When a thin film exposing the (100) face of YPO₄ (about 10 Å thick, with Se for the outermost O) is calculated with WC, the ionization potential is 4.58 eV. When the (100) SiGeC₂ surface (P4̄m2) (4.7 Å film, hydrogen-capped) is calculated with PBEsol, the ionization potential is 4.92 eV. When the (112̄0) layered CoLiO₂ surface (5.6 Å film) is calculated with LAK, the ionization potential is 4.87 eV. We ran PBEsol on an isolated sheet of HfNBr and found that its ionization potential is 6.10 eV.